Computed values

Crystal & System & Functional & Remark & Standard Gibbs energy change at 25 °C [kJ/mol] \\
\hline
aqueous conversion of [Ru(C4H5NO4)(H2O)3]⁺ (octahedral, doublet, ligand bound by 1 amine N and 2 carboxyl O) to [Ru(C4H6NO4)(OH)(H2O)3]⁺ (octahedral, doublet, ligand bound by 1 amine N and 1 carboxyl O, protonated at carboxyl O) & balanced by liquid water; ligand, in any protonation state: L-aspartate & r2SCAN-D4/SMD//B3LYP-D4 with no outer waters & not checked against measurements & 24.0 \\
the aqueous conversion of [In(C6H6O7)(H2O)4]⁺ (pentagonal bipyramidal, singlet, ligand bound by 1 alcohol OH and 2 carboxyl O, protonated at carboxyl O and coordinated alcohol O) to [In(C6H6O7)(H2O)3]⁺ (octahedral, singlet, ligand bound by 1 alcohol OH and 2 carboxyl O, protonated at carboxyl O and coordinated alcohol O) & balanced by liquid water; ligand, in any protonation state: citrate & LC-ωPBE-D3(BJ)/SMD//B3LYP-D4 with no outer waters & not checked against measurements & -16.8 \\
the aqueous conversion of [Mn(NH3)4(H2O)2]²⁺ (octahedral, sextet) to [Mn(NH3)4(H2O)]²⁺ (trigonal bipyramidal, sextet) & balanced by liquid water & PBE0-D3(BJ)/SMD//B3LYP-D4 with no outer waters & not checked against measurements & -0.5 \\
aqueous conversion of [Ru(C6H5O7)(OH)(H2O)2]⁻ (octahedral, doublet, ligand bound by 1 alcohol O and 2 carboxyl O, protonated at carboxyl O) to [Ru(C6H5O7)(OH)(H2O)2]⁻ (octahedral, doublet, ligand bound by 1 alcohol OH and 2 carboxyl O, protonated at coordinated alcohol O) & ligand, in any protonation state: citrate & ωB97M-V/SMD//B3LYP-D4 with no outer waters & not checked against measurements & 11.9 \\